{"formula": "VCo2Sn", "sg": "Fm-3m", "case": "(110) surface, 6.4 Å film", "xc": "DFT (PBE)", "remark": "doubtful", "film thickness measured between the outermost atomic centers [Å]": 4.807}
{"formula": "CoZrH₃ (010)", "sg": "Cmcm", "case": "20.6 Å thick film", "xc": "DFT (PBEsol)", "film thickness measured between the outermost atomic centers [Å]": 19.50, "minimum interatomic distance [Å]": 1.550}
{"formula": "Ca3H2I4", "sg": "I4/mmm", "case": "(100) surface, 17.9 Å film", "xc": "r2SCAN meta-GGA", "film thickness measured between the outermost atomic centers [Å]": 18.47, "minimum interatomic distance [Å]": 2.134}
{"formula": "CaHF", "sg": "F-43m", "case": "(110) surface, 5.7 Å film", "xc": "DFT (PBEsol)", "film thickness measured between the outermost atomic centers [Å]": 4.001, "minimum interatomic distance [Å]": 2.227}
{"formula": "Rb₄HCl₃ (110)", "sg": "P4/mmm", "case": "9.7 Å thick film", "xc": "DFT (PBEsol)", "film thickness measured between the outermost atomic centers [Å]": 6.529, "minimum interatomic distance [Å]": 2.906}
{"formula": "NiHI", "sg": "P63/mmc", "case": "(11-20) surface, 4.4 Å film", "xc": "DFT (PBE)", "film thickness measured between the outermost atomic centers [Å]": 3.107, "minimum interatomic distance [Å]": 1.678}
{"formula": "K2MgH2F2", "sg": "I4/mmm", "case": "(001) surface, 6.6 Å film", "xc": "DFT (PBEsol)", "film thickness measured between the outermost atomic centers [Å]": 3.996, "minimum interatomic distance [Å]": 1.998}
{"formula": "fluorite-type TiH₂ (111)", "case": "12.8 Å thick film", "xc": "DFT (PBE)", "film thickness measured between the outermost atomic centers [Å]": 11.98, "minimum interatomic distance [Å]": 1.893}